r2SCAN run on Y2TiPd6 [P6/mmm, hexagonal] (remark: doubtful) finished: density of states within about 0.2 eV of the Fermi energy = 0.703 states/eV per atom, maximum site-projected spin moment = 0.763 Bohr magnetons
PBEsol+SOC run on MnAu2In [Pmmm, orthorhombic] finished: magnetic moment per atom = 0.00 μB/atom
r2SCAN+D3(BJ) run on C18H10Cl2N2O4 [P21/c], at 6 GPa finished: lowest optical phonon frequency at Γ (imaginary shown as negative) = 58.56 cm^-1
OFR2 run on VNbWRu3 [P4mm, tetragonal], ε_biax = +0.8% in the (001) plane finished: density of states within about 0.2 eV of the Fermi energy = 0.911 states/eV per atom
PBEsol run on In2ZnSiO4 [C2/m, monoclinic] finished: R(589 nm) = 39.03 %, 589 nm refractive index = 2.939, extinction coefficient at 589 nm = 1.941, 193 nm refractive index = 1.578, extinction coefficient at 193 nm = 1.014
SevenNet-l3i5 (machine-learned potential) run on LuZrSbO6 [P312, trigonal] finished: c44 = 77.56 GPa, Poisson's ratio from the Hill-averaged bulk and shear moduli = 0.294, longitudinal sound velocity v_l (polycrystalline) = 5.957 km/s, aggregate shear-wave velocity V_S = 3.215 km/s, elastic-constant Debye temperature T_D = 451.9 K
LDA run on Cu3AgAl3 [P1, triclinic], P1 ordering, 50% unlike pairs finished: density of states within about 0.4 eV of the Fermi energy = 0.294 states/eV per atom
LDA run on MnO4 [P2/m], spins alternating (010) planes finished: magnetic moment per atom = 0.00 μB/atom